crystal  symmetry  case  method  remark  result
Cu₂CdSiSe₂S₂  Fmm2, No. 42  -  r2SCAN + SOC  The undoped crystal's own electrons and holes change the coefficient by 10 μV/K or more up to 10¹⁸ per cm³ at 900 K, and the second set's often at heavier doping and lower temperature too. Those values hang on the gap, and on giving electrons and holes the same relaxation time. r2SCAN usually makes a gap too narrow. HSE06 gives these bands a gap of 1.86 eV  σ/τ (undoped, 600 K) 0.00017 ×10¹⁸ per Ω m s; σ/τ (undoped, 900 K) 0.012 ×10¹⁸ per Ω m s
NaGeNbO₅  P2₁/c, No. 14  calculated at 300 K  r2SCAN meta-GGA  -  κL,a 1.9 W m-1 K-1; κL,b 2.1 W m-1 K-1; lattice thermal conductivity along the c axis 2.3 W m-1 K-1
IrPS  P213  at 600 K  r2SCAN meta-GGA  -  phonon frequency at 50% of cumulative κ_lat (grain size 100 nm) 104 1/cm; phonon frequency at 90% of cumulative κ_lat (grain size 100 nm) 171 1/cm
Na3Li3Sc2F12  Ia-3d  -  r2SCAN meta-GGA  -  mean on-site interatomic force constant (IFC) for Na 41 N/m; mean on-site interatomic force constant (IFC) for Li 91 N/m; mean on-site interatomic force constant (IFC) for Sc 344 N/m; mean on-site interatomic force constant (IFC) for F 105 N/m
Sc₂SiTe  R3̄m, No. 166  -  r2SCAN meta-GGA  -  ħω_p,a 2.4 eV; ħω_p,c 2.2 eV
ordered Rb₀.₅Li₀.₅CeS₂  Cmcm, No. 63  calculated at 600 K  r2SCAN+rVV10  -  frequency at 50% cumulative lattice thermal conductivity 38 1/cm; frequency at 90% cumulative lattice thermal conductivity 108 1/cm
CaFeTi(PO₄)₃  R3c, No. 161  -  r2SCAN+U  -  phonon cutoff frequency 1246 1/cm; highest long-wavelength LO phonon frequency ωLO 1246 1/cm; mean phonon frequency 486 1/cm; Debye temperature ΘD based on the mean phonon frequency ⟨ω⟩ 932 K; largest phonon band gap 241 1/cm; vibrational zero-point energy 90.4 meV atom⁻¹
L21 YAu₂In  -  -  PBEsol + SOC  -  ħω_max 21 meV